First-principles data

compound; space group; case; functional; remark; result
hafnium zirconium niobium oxide (Hf2ZrNbO8); #25; -; rSCAN; doubtful; near-Fermi-level density of states (DOS, window half-width ≈ 0.4 eV) 0.257 states/eV per atom
CsCl-type TaRu; -; -; WC; doubtful; mean carrier speed at the Fermi energy 3.155 10⁵ m/s
Ge3C; #156; under an applied pressure of 8 GPa; PBEsol+D3+SOC; -; near-Fermi-level density of states (DOS, window half-width ≈ 0.2 eV) 0.189 states/eV per atom
TiO2(B); -; ε_biax = +0.75% in the (100) plane; MACE-MPA-0 (machine-learned potential); -; "total energy per atom referenced to zero strain 1.032 meV per atom; average in-plane stress (σxx + σyy)/2 (tensile > 0) 1.772 GPa"